Calculated properties

LDA predicts that NaPVO4 (I-4) (on the lattice of NaBVO4) has a total magnetic moment per atom of 0.43 μ_B/atom.